With HSE06-D3(BJ)//r²SCAN+rVV10, we obtain for the reaction SiHCl3(g) → SiCl3* + H* (dissociative adsorption; SiCl3 goes to the Si atom and H to the C atom) at an atom of a step's edge and a top atom bonded to it (bare C and bare Si) on otherwise H-covered 4H-SiC(0001) with bilayer steps (2.62 nm² cell) (remark: not checked against measurements) an E_ads before reaction (negative = bound) of -0.81 eV and an E_rxn (product vs. separated reactants) of -3.18 eV.
Calculations on the reaction WF6 → WF5* + F* (dissociative adsorption) on (0001)-oriented Ru surface carrying 25% of a monolayer of O in hcp hollows with 2×2 ordering (surface cell area 1.01 nm²) with rev-vdW-DF2//r²SCAN+rVV10 (remark: not checked against measurements) yield an E_ads before reaction (negative = bound) of -0.49 eV, an E_rxn (product vs. separated reactants) of -0.62 eV and a reaction energy relative to the separated reactants, product at the best site found of -0.95 eV.